{"formula": "melt-quenched amorphous As38Sb21Te27Se14 (at.%)", "xc": "r2SCAN with HSE06's shift", "remark": "a learned potential made the glass; this method failed a lab check: Tauc gap, between like materials", "calculated Eg (Tauc) [eV]": 0.781}
{"formula": "melt-quenched amorphous Ge14As23Se23S40 (at.%)", "xc": "r2SCAN with HSE06's shift", "remark": "a learned potential made the glass; this method failed a lab check: Tauc gap, between like materials", "calculated Eg (Tauc) [eV]": 2.22}
{"formula": "melt-quenched amorphous HfO2–ZrO2–SiO2 (77 mol% HfO2, 15 mol% ZrO2, 8 mol% SiO2)", "xc": "r2SCAN with HSE06's shift", "remark": "a learned potential made the glass", "calculated Eg (Tauc) [eV]": 5.49, "refractive index at 633 nm": 2.054}
{"formula": "melt-quenched amorphous (SiO2)0.44(B2O3)0.19(ZnO)0.369", "xc": "r2SCAN with HSE06's shift", "remark": "a learned potential made the glass", "calculated Eg (Tauc) [eV]": 5.19, "refractive index at 633 nm": 1.572}
{"formula": "melt-quenched amorphous Si0.69Zr0.21Y0.1O0.58N0.91", "xc": "r2SCAN with HSE06's shift", "remark": "a learned potential made the glass", "calculated Eg (Tauc) [eV]": 3.74, "refractive index at 633 nm": 2.073}
{"formula": "melt-quenched amorphous Ge44Sb24Se32 (at.%)", "xc": "r2SCAN with HSE06's shift", "remark": "a learned potential made the glass; this method failed a lab check: Tauc gap, between like materials", "calculated Eg (Tauc) [eV]": 0.338}
{"formula": "melt-quenched amorphous Sb40Te15S45 (at.%)", "xc": "r2SCAN with HSE06's shift", "remark": "a learned potential made the glass; this method failed a lab check: Tauc gap, between like materials", "calculated Eg (Tauc) [eV]": 1.23}
{"formula": "melt-quenched amorphous HfO2–TeO2 (91 mol% HfO2, 9 mol% TeO2)", "xc": "r2SCAN with HSE06's shift", "remark": "a learned potential made the glass", "calculated Eg (Tauc) [eV]": 4.82, "refractive index at 633 nm": 2.093}
{"formula": "melt-quenched amorphous HfO2–TiO2 (61 mol% HfO2, 39 mol% TiO2)", "xc": "r2SCAN with HSE06's shift", "remark": "a learned potential made the glass", "calculated Eg (Tauc) [eV]": 4.31, "refractive index at 633 nm": 2.224}
{"formula": "melt-quenched amorphous Si0.74Al0.16B0.1O1.18N0.46", "xc": "r2SCAN with HSE06's shift", "remark": "a learned potential made the glass", "calculated Eg (Tauc) [eV]": 5.34, "refractive index at 633 nm": 1.642}
{"formula": "amorphous Zr37Al34Ta29 oxide", "xc": "r2SCAN with HSE06's shift", "remark": "a learned potential made the glass", "calculated Eg (Tauc) [eV]": 4.84, "refractive index at 633 nm": 2.025}
{"formula": "melt-quenched amorphous Si0.78Zr0.22O0.35N1.1", "xc": "r2SCAN with HSE06's shift", "remark": "a learned potential made the glass", "calculated Eg (Tauc) [eV]": 3.59, "refractive index at 633 nm": 2.144}